Formula; Case; Method; Remark; Vacuum level difference between the polar faces (positive minus negative) [eV]
free-standing Hf0.5Zr0.5O2 slab (parent phase: polar orthorhombic Pca21, orientation: (101), cation layers: 8); polar axis c, Hf and Zr in alternate planes, with 1 × (O²⁻ added on the positive face and O²⁻ taken off on the negative face) per 37 Å² cell; PBEsol on r²SCAN+rVV10 geometries; "not checked against measurements; it may have no barrier to the lower form; only metastable"; 2.22
free-standing ZrO2 slab (parent phase: polar orthorhombic Pca21, orientation: (011), cation layers: 8); c-axis polarization, per 38 Å² cell: 1 extra F⁻ on the positive side, 1 extra H⁺ on the negative side; r²SCAN+rVV10; "not checked against measurements; sensitive to the arrangement of H"; 2.37